Task: estimate the PBEsol+U result for a neutral Ni vacancy in NiO (R-3m) (28-atom cell).
Answer: net spin magnetic moment per cell 0.000 μ_B and largest single-site spin moment (m$_{max}$) 1.663 μ_B

Task: estimate the MS2 result for ScGe2SbS5 (P3m1).
Answer: m$_{h}$* (harmonic average over directions) 0.947 m_0

Q: What does LAK give for substitutional Sc on the W site in ordered W$_{0.5}$Mo$_{0.5}$S$_{2}$ (#187) (substitution level 1/4) (remark: doubtful: it includes the strain energy of another functional's geometry)?
A: The substitution energy is -0.02 eV.

Q: What does DFT (r2SCAN) give for BeZn$_{2}$S$_{2}$Se (#44)?
A: The cell length a is 3.754 Å, the b lattice parameter is 11.18 Å, the unit-cell edge length c is 5.341 Å, the ρ$_{calc}$ is 4.189 g cm⁻³, the ⟨d$_{NN}$⟩ is 2.207 Å and the minimum distance between any two atoms is 2.106 Å.

Task: estimate the PET-OMAD-S (machine-learned potential) result for the (100) surface of Nb2CN (Imm2) (6.0 Å film).
Answer: E$_{surf}$ 3.08 J m⁻²

Task: estimate the PBE+D3(BJ) result for 2H-LaBr$_{2}$.
Answer: formation energy -1.96 eV/atom

Q: What does DFT (PBE) give for ScAgGe (#189)?
A: The near-Fermi-level density of states (DOS, window half-width ≈ 0.2 eV) is 0.182 states/eV per atom.

Q: What does DFT (r2SCAN) give for In2GaAlSb2As2 (Pmm2) (remark: doubtful: it includes the strain energy of another functional's geometry)?
A: The ΔE$_{mix}$ vs. Pmm2 In$_{2}$GaAlSb$_{4}$ and Pmm2 In$_{2}$GaAlAs$_{4}$ is 29.49 meV atom⁻¹.